Computed values

| compound | space group | functional | result |
|---|---|---|---|
| Zr₂ON₂ | I4/mmm | HSE06 hybrid DFT | computed energy band gap 2.7 eV |
| AgCdGaTe₃ | Cm | r2SCAN+rVV10 | ΔE(VB1–VB2) 0.32 eV |